{"compound": "HfLa", "space_group": "Pm-3m", "method": "vdW-DF3-opt2", "C11 [GPa]": 56.33, "C12 [GPa]": 61.64, "C44 [GPa]": 42.39}
{"compound": "HfMnAuRh", "space_group": "F-43m", "system": "on the lattice of HfMnIrRh", "method": "PET-OMat-S (machine-learned potential)", "C11 [GPa]": 167.5, "C12 [GPa]": 203.0, "C44 [GPa]": 65.87}
{"compound": "ZnSiS", "space_group": "P3m1", "system": "on the lattice of HgSiS", "method": "rev-vdW-DF2", "C11 [GPa]": 51.39, "C12 [GPa]": 3.87, "C13 [GPa]": 0.00, "C33 [GPa]": 6.21, "C44 [GPa]": -1.62}
{"compound": "fcc nickel", "method": "LDA", "C11 [GPa]": 356.4, "C12 [GPa]": 211.5, "C44 [GPa]": 158.2, "Poisson's ratio from the Hill-averaged bulk and shear moduli": 0.306, "speed of sound (longitudinal, polycrystalline) [km s⁻¹]": 6.543, "vt (polycrystal) [km s⁻¹]": 3.458, "measured": "C11 = 247 GPa (cubic, single crystal, 298 K), C12 = 147.3 GPa (fcc), C44 = 118.5 GPa (298 K), Poisson's ratio = 0.3 (fcc), longitudinal speed of sound = 5.63 km/s (293 K, isotropic solid), transverse speed of sound = 3 km/s (isotropic)"}
{"compound": "Heusler GaNi2Ti", "method": "SevenNet-0 (machine-learned potential)", "C11 [GPa]": 163.9, "C12 [GPa]": 171.9, "C44 [GPa]": -22.01}
{"compound": "AlMo6Si", "space_group": "P4/mmm", "method": "PBEsol", "remark": "doubtful: the cell is unstable against strain in DFT", "C11 [GPa]": 208.3, "C12 [GPa]": 283.0, "C13 [GPa]": 225.8, "C33 [GPa]": 268.8, "C44 [GPa]": 59.75}
{"compound": "ZnBa2O3", "space_group": "P-3m1", "method": "SevenNet-l3i5 (machine-learned potential)", "remark": "doubtful: the cell is unstable against strain in DFT", "C11 [GPa]": 1.93, "C12 [GPa]": 164.6, "C13 [GPa]": 52.77, "C33 [GPa]": 133.3, "C44 [GPa]": 18.78}
{"compound": "SrGeBr6", "space_group": "Fm-3m", "method": "PBEsol+D3(BJ)-ATM", "C11 [GPa]": 60.01, "C12 [GPa]": 4.09, "C44 [GPa]": -0.08}
{"compound": "Zn2AuGe", "space_group": "P4/mmm", "method": "PBEsol", "remark": "doubtful: the cell is unstable against strain in DFT", "C11 [GPa]": 88.64, "C12 [GPa]": 108.6, "C13 [GPa]": 88.49, "C33 [GPa]": 154.2, "C44 [GPa]": 19.58}
{"compound": "ZrCdN2", "space_group": "P3m1", "system": "on the lattice of ZnZrN2", "method": "PET-MAD-S 1.6 (machine-learned potential)", "C11 [GPa]": 426.0, "C12 [GPa]": 186.7, "C13 [GPa]": 219.1, "C33 [GPa]": 457.1, "C44 [GPa]": -96.78}
{"compound": "Al8Hf", "space_group": "I4/mmm", "method": "PET-OMat-S (machine-learned potential)", "C11 [GPa]": 123.2, "C12 [GPa]": 69.84, "C13 [GPa]": 62.63, "C33 [GPa]": 144.3, "C44 [GPa]": 31.08}